[RPBE] Sr2ZrSnO6 (space group P4/mmm): calculated minimum direct band gap = 2.677 eV
[DFT (PBE)] GaZn4Ni5 (space group #83): cell parameter a = 6.628 Å, c = 2.777 Å, mass density = 8.504 g/cm3, mean distance to the closest neighbouring atom = 2.495 Å
[MACE-MPA-0 (machine-learned potential)] TaTi2KO6 (space group #99) (remark: not the ground state): lowest zone-centre optic mode frequency (negative when imaginary) = -49.91 cm-1
[HSE06@PBE] SrPbF4 (space group #166): calculated minimum direct band gap = 6.279 eV